First-principles data

In3Al3AsSb5 (Pm, monoclinic), neutral Al monovacancy (next to 4 Sb), 24-atom supercell, elemental reference states; PET-OMAD-S (machine-learned potential); formation energy: 2.09 eV
CsCl-type RuZr, (1 1 0) surface, 13.7 Å thick; PBEsol; surface energy: 2.32 J/m2
Ag6In8BiSb (Cm, monoclinic); r2SCAN+rVV10; volume: 23.2 Å³/atom
CeCu2Ge2 (I4/mmm); PBE; lattice constant a: 4.163 Å; lattice constant c: 10.22 Å; vs experiment: a = 4.172, c = 10.212 Å (CeAl2Ga2 type)